DFT results

Compound	Functional	Remark	Exchange diffusion barrier with a surface atom [eV]
single adsorbed Al atom on Al(111) surface-alloyed with Bi to 25% of the top layer	r2SCAN+rVV10	not checked against measurements; a lower route may have been missed; the adatom is metastable, as it's lower once it enters or rearranges the surface; it may sink or react before it hops; the added element's arrangement is assumed	0.276